{"formula": "[Au(C3H4N2)(H2O)3]³⁺ + C3H4N2 ⇌ [Au(C3H4N2)2(H2O)2]³⁺ + H2O in water", "case": "ligand, in any protonation state: pyrazole", "xc": "r²SCAN-D4/SMD//B3LYP-D4 with 12 explicit outer waters", "remark": "the same calculation in ωB97M-V/SMD missed its lab check; the method's mean absolute error on like measurements is 2.9 log units", "log stability constant (log₁₀ K) at 25 °C": 7.9}
{"formula": "the aqueous equilibrium [Ga(NO3)2(H2O)4]⁺ + NO3⁻ ⇌ [Ga(NO3)3(H2O)3] + H2O", "case": "ligand, in any protonation state: nitrate", "xc": "ωB97M-V/C-PCM//B3LYP-D4 with no outer waters", "remark": "the same calculation in ωB97M-V/SMD missed its lab check", "log stability constant (log₁₀ K) at 25 °C": 5.1}
{"formula": "formation of [Ir(SO4)(H2O)5]⁺ and H2O from [Ir(H2O)6]³⁺ and SO4²⁻ in aqueous solution", "case": "ligand, in any protonation state: sulfate", "xc": "ωB97M-V/SMD//B3LYP-D4 with 12 explicit outer waters plus a DLPNO-CCSD(T) correction found without them", "remark": "the same calculation in ωB97M-V/SMD missed its lab check; the method's mean absolute error on like measurements is 2.3 log units", "log stability constant (log₁₀ K) at 25 °C": 7.1}
{"formula": "binding of C10H12N2O8⁴⁻ to [Co(H2O)6]³⁺ in water to give [Co(C10H12N2O8)]⁻ and 6 H2O", "case": "ligand, in any protonation state: ethylenediaminetetraacetate", "xc": "ωB97M-V/SMD//B3LYP-D4 with 12 explicit outer waters", "remark": "this method missed its lab check; the method's mean absolute error on like measurements is 2.5 log units", "log stability constant (log₁₀ K) at 25 °C": 53.4, "standard Gibbs energy of reaction (Δ_rG°) at 25 °C [kJ mol⁻¹]": -304.8}
{"formula": "aqueous-phase ligand substitution [In(C5H7O2)(H2O)4]²⁺ + C5H7O2⁻ → [In(C5H7O2)2(H2O)2]⁺ + 2 H2O", "case": "ligand, in any protonation state: acetylacetonate", "xc": "PBE0-D3(BJ)/SMD//B3LYP-D4 with no outer waters", "remark": "the same calculation in ωB97M-V/SMD missed its lab check; the method's mean absolute error on like measurements is 10.0 log units; a structure keeps a stray imaginary mode", "log stability constant (log₁₀ K) at 25 °C": 17.3}
{"formula": "aqueous-phase ligand substitution [Fe(C5H7O2)(H2O)4]²⁺ + C5H7O2⁻ → [Fe(C5H7O2)2(H2O)2]⁺ + 2 H2O", "case": "ligand, in any protonation state: acetylacetonate", "xc": "PBE0-D3(BJ)/SMD//B3LYP-D4 with 12 explicit outer waters", "remark": "the same calculation in ωB97M-V/SMD missed its lab check; the method's mean absolute error on like measurements is 3.3 log units", "log stability constant (log₁₀ K) at 25 °C": 11.6}
{"formula": "the aqueous equilibrium [Fe(C3H4N2)2(H2O)4]³⁺ + C3H4N2 ⇌ [Fe(C3H4N2)3(H2O)3]³⁺ + H2O", "case": "ligand, in any protonation state: imidazole", "xc": "PBE0-D3(BJ)/SMD//B3LYP-D4 with 12 explicit outer waters", "remark": "the same calculation in ωB97M-V/SMD missed its lab check; the method's mean absolute error on like measurements is 3.3 log units", "log stability constant (log₁₀ K) at 25 °C": 1.1}
{"formula": "the aqueous equilibrium [Sn(H2O)5]²⁺ + C10H12N2O8⁴⁻ ⇌ [Sn(C10H12N2O8)]²⁻ + 5 H2O", "case": "ligand, in any protonation state: ethylenediaminetetraacetate", "xc": "r²SCAN-D4/SMD//B3LYP-D4 with no outer waters", "remark": "the same calculation in ωB97M-V/SMD missed its lab check; the method's mean absolute error on like measurements is 10.1 log units", "log stability constant (log₁₀ K) at 25 °C": 46.6}